Simulation summary

formula  space group  functional  result
WMoTe3Se  P3m1  r2SCAN+rVV10  slope of Eg versus pressure 38.3 meV/GPa; calculated V(dE_g/dV) -1.35 eV; calculated hydrostatic deformation potential of the lowest direct gap (dE/d ln V) -1.35 eV; bulk modulus 35.2 GPa
Cu2MnSiS4  Pmn21  r2SCAN meta-GGA  slope of Eg versus pressure -6.4 meV/GPa; calculated V(dE_g/dV) 0.52 eV; calculated hydrostatic deformation potential of the lowest direct gap (dE/d ln V) 0.55 eV; d(log moment)/d(log volume) 0.08; bulk modulus 81.1 GPa